Simulation summary

The (11-20) surface of InAl3As4 (P3m1) (8.2 Å film) was studied in r2SCAN meta-GGA, where its ionization potential equals 5.62 eV. Within r2SCAN meta-GGA, anti-Ruddlesden-Popper Na4OI2(1 0 0) (film 9.3 angstroms in thickness) is found to have an ionization potential of 4.56 eV. Within sX-LDA, barium zinc oxysulfide(1 1 0) (Pca21) (film 10.2 angstroms in thickness) is found to have an ionization potential of 4.78 eV. tin monosulfide(1 1 0) (I4/m) (film 11.8 angstroms in thickness) was studied in HSE06 hybrid DFT, where its ionization potential equals 5.69 eV. Experimentally, SnS (Pnma) has an ionisation energy of 4.71 eV (single crystal, 300 K, XPS). Within DFT (PBEsol), LiBeN(0 0 1) (P21/c) (film 4.7 angstroms in thickness) is found to have an ionization potential of 5.00 eV. Within r2SCAN+D3(BJ), the (100) surface of AgCd2GaO4 (I-42m) (7.7 Å film) is found to have an ionization potential of 6.89 eV. Within r2SCAN+D3(BJ)-ATM, the (11-20) surface of Y2LuScO6 (P-6m2) (5.4 Å film) is found to have an ionization potential of 4.50 eV. HgZn2S3(0 1 0) (Fdd2) (film 17.6 angstroms in thickness) was studied in HSE06 hybrid DFT, where its ionization potential equals 6.54 eV. Within r2SCAN meta-GGA, Si3C(11-20) (P-6m2) (film 6.8 angstroms in thickness) is found to have an ionization potential of 5.02 eV. The (001) surface of SrAuP (P213) (9.8 Å film) was studied in r2SCAN meta-GGA, where its ionization potential equals 3.77 eV. The (100) surface of BaBF5 (Pmn21) (12.4 Å film) was studied in HSE06 hybrid DFT, where its ionization potential equals 9.79 eV. thorium disulfide(1 1 0) (Fm-3m) (film 11.7 angstroms in thickness) was studied in DFT (PBEsol), where its ionization potential equals 4.72 eV. Within HISS+SOC, ZnInNO(0 1 0) (Pmc21) (film 5.8 angstroms in thickness) (remark: doubtful: the cells may differ in a second way, such as a distortion that only some of them made, so their differences needn't come from the stated change) is found to have an ionization potential of 6.33 eV. Within optB88-vdW, LiSnBr3(0 1 0) (P21/m) (film 6.5 angstroms in thickness) is found to have an ionization potential of 6.19 eV. AgAsO3(11-20) (R-3) (film 9.8 angstroms in thickness) was studied in HSE06 hybrid DFT, where its ionization potential equals 7.35 eV. Within DFT (PBEsol), ordered CuIn0.5Al0.5SSe(1 0 0) (C2) (film 11.0 angstroms in thickness) is found to have an ionization potential of 4.89 eV. Ga2GeS(1 1 0) (I-42d) (film 7.9 angstroms in thickness) was studied in r2SCAN meta-GGA, where its ionization potential equals 5.12 eV. The (100) surface of Al5P3Sb2 (Imm2) (4.1 Å film) was studied in r2SCAN meta-GGA, where its ionization potential equals 5.89 eV. ZnHfN2(11-20) (R-3m) (film 6.6 angstroms in thickness) was studied in HSE06 hybrid DFT, where its ionization potential equals 5.02 eV. Within DFT (PBEsol), In2TiF6(0 1 0) (C2/m) (film 11.3 angstroms in thickness) is found to have an ionization potential of 6.13 eV. Within rVV10, a freestanding sheet of Sr2CaI6 (C2/m) (number of layers: 2) is found to have an ionization potential of 6.74 eV. A sheet of MgSn3O4 (I4mm) (1 layer) was studied in rev-vdW-DF2 (remark: doubtful), where its ionization potential equals 3.60 eV. InGa2P3(1 0 0) (C2) (film 17.7 angstroms in thickness) was studied in HISS+SOC, where its ionization potential equals 5.90 eV. Within HSE12, a film with its surfaces parallel to the (010) planes of BeHg4Te5 (thickness: approx. 9 Å, indexing: ordered cell) is found to have an ionization potential of 5.54 eV.